According to HSE06@PBE, a MgNaSb(100) slab (P4/nmm) (thickness t = 11.5 Å) has a computed energy band gap of 1.43 eV.
According to GAM, a SnInCu(110) slab (F-43m) (thickness t = 4.5 Å) (remark: doubtful) has an electron work function of 4.04 eV.
According to PBEsol, a Sn2In3RhSc3(10-10) slab (P-62m) (thickness t = 19.0 Å) has an electron work function of 3.89 eV.
At the EV93 level, Mn5Ga6 (Immm) shows a density of states N(E) averaged over approximately E_F ± 0.4 eV of 0.640 states/eV per atom, a spin polarization ratio near the Fermi energy of -37.44 % and a maximum site-projected spin moment of 2.944 Bohr magnetons.
According to r2SCAN+D3(BJ), an Al3Zr2(110) slab (P4/m) (thickness t = 14.0 Å) has an electron work function of 3.59 eV.
At the r2SCAN level, a CsClF6(11-20) slab (R-3m) (thickness t = 8.6 Å) shows a mean nearest-neighbour distance of 1.964 Å, a film thickness t from the outermost nuclear positions of 8.299 Å and a minimum atomic pair distance r_min of 1.769 Å.
At the SevenNet-l3i5 (machine-learned potential) level, a neutral Co-on-Sn antisite in Fe2CoSnN (P4/mmm) (30-atom cell, from the pure elements) shows a defect formation energy of -0.21 eV.
According to CHGNet 0.3.0 (machine-learned potential), a HgGd(110) slab (Pm-3m) (thickness t = 10.4 Å) has a surface formation energy of 0.44 J/m².